[PET-OMat-S (machine-learned potential)] BaBi3 (Pm-3m), (111) surface, 8.8 Å film: surface energy γ = 0.23 J/m^2
[DFT (r2SCAN)] cubic NbWMoCu (F-43m), Fe incorporated on the Cu sublattice (Fe_Cu), 1 in every 8 substituted (remark: doubtful: the moment doesn't fit the electron count, so bands are partly filled on this k-mesh): total spin moment per cell = 1.865 μ_B, largest single-site spin moment (m_max) = 2.461 μ_B